Simulation summary

With PET-OMAD-S (machine-learned potential), we obtain for Pb substituting for Sn (site 1 of 3) in Sn3Ge6Si (Cm) (1 in 9) a substitution energy of 0.6 eV.
Calculations on a germanium substitutional on gallium (14-fold site) in tetragonal Ti4NbGa3 (I4/mmm, tetragonal) (site fraction 1/12) with DFT-PBEsol yield a substitution energy of 0.0 eV.
With DFT (LDA), we obtain for a lead substitutional on antimony in monoclinic Na2ScSbTe4 (P2/m, monoclinic) (site fraction 1/4) (remark: doubtful: it includes the strain energy of another functional's geometry) a substitution energy of 0.0 eV.
Calculations on an oxygen substitutional on phosphorus in orthorhombic ZnSnPSb (I2_12_12_1, orthorhombic) (site fraction 1/8) with DFT-PBEsol yield a substitution energy of -0.8 eV.
With MACE-MPA-0 (machine-learned potential), we obtain for Au substituting for V in L10 VIr (P4/mmm) (1 in 16) a substitution energy of 1.3 eV.
With PET-OMat-S (machine-learned potential), we obtain for Sb substituting for Bi in Pd6CuBi (P4/mmm) (1 in 4) a substitution energy of -0.6 eV.
With MACE-MPA-0 (machine-learned potential), we obtain for a silver substitutional on zinc in rhombohedral ZnReF6 (R-3, rhombohedral) (site fraction 1/4) a substitution energy of 2.2 eV.
With PET-MAD-S 1.6+D3(BJ) (machine-learned potential), we obtain for a chlorine substitutional on selenium (6-fold site) in triclinic Sb2SeTe2 (P-1, triclinic) (site fraction 1/6) a substitution energy of -0.5 eV.
With DFT-r2SCAN, we obtain for As substituting for O (site 1 of 4) in MgNiP2O7 (C2) (1 in 21) a substitution energy of 7.4 eV.
Calculations on a calcium substitutional on copper in chalcopyrite CuGaS2 (I-42d, tetragonal) (site fraction 1/10) with DFT-PBEsol yield a substitution energy of -0.9 eV.
With PET-MAD-S 1.6 (machine-learned potential), we obtain for an arsenic substitutional on antimony in orthorhombic ordered In0.25Ga0.75P0.75Sb0.25 (Pmm2, orthorhombic) (site fraction 1/4) a substitution energy of -0.6 eV.
Calculations on a manganese substitutional on aluminum in chalcopyrite CuAlTe2 (site fraction 1/10) with DFT-PBEsol (remark: doubtful) yield a substitution energy of 1.2 eV.
With DFT-r2SCAN, we obtain for a sodium substitutional on calcium in tetragonal CaZnIn5 (P4/mmm, tetragonal) (site fraction 1/4) a substitution energy of 1.1 eV.
Calculations on Cu substituting for Fe in ZrFe3B2 (P6/mmm) (1 in 18) with SOGGA (remark: doubtful: it includes the strain energy of another functional's geometry) yield a substitution energy of 0.3 eV.
Calculations on an arsenic substitutional on zinc in hexagonal ZnTe (P6_422, hexagonal) (site fraction 1/12) with DFT-r2SCAN yield a substitution energy of 2.3 eV.
With SevenNet-0 (machine-learned potential), we obtain for Hf substituting for Pu in PuH3 (P-3m1) (1 in 12) a substitution energy of 1.7 eV.
Calculations on an antimony substitutional on phosphorus in monoclinic Ca4PBr5 (C2/m, monoclinic) (site fraction 1/4) with DFT-PBEsol yield a substitution energy of 0.9 eV.
Calculations on an iodine substitutional on sulfur (site 4 of 4) in monoclinic RbIn5S8 (C2/m, monoclinic) (site fraction 1/16) with DFT-HSE06 (remark: doubtful: it includes the strain energy of another functional's geometry) yield a substitution energy of 1.2 eV.
With PET-OMat-S (machine-learned potential), we obtain for a cobalt substitutional on palladium (4-fold site) in orthorhombic BaPd2P2 (Cmme, orthorhombic) (site fraction 1/12) a substitution energy of 0.4 eV.
Calculations on a carbon substitutional on nitrogen (next to 4 Ti and 2 Zr) in monoclinic ZrTi2MoN2 (P2/m, monoclinic) (site fraction 1/8) with DFT-HSE06 yield a substitution energy of 2.0 eV.
With WC, we obtain for an iodine substitutional on sulfur (3-fold site) in monoclinic Ag2Cr2SiS6 (C2/m, monoclinic) (site fraction 1/18) (remark: not the ground state; doubtful: it includes the strain energy of another functional's geometry) a substitution energy of 0.5 eV.
Calculations on an iron substitutional on cobalt (site 1 of 4) in trigonal Sc3Co8Sn (P3m1, trigonal) (site fraction 1/24) with DFT-r2SCAN yield a substitution energy of 0.0 eV.
With DFT-PBEsol, we obtain for a cadmium substitutional on silver (site 1 of 2) in triclinic BaAg2SnSe3Te (P1, triclinic) (site fraction 1/8) a substitution energy of 0.0 eV.
Calculations on a germanium substitutional on aluminum in trigonal InAl2 (P-3m1, trigonal) (site fraction 1/18) with PET-OMAD-S (machine-learned potential) yield a substitution energy of 0.1 eV.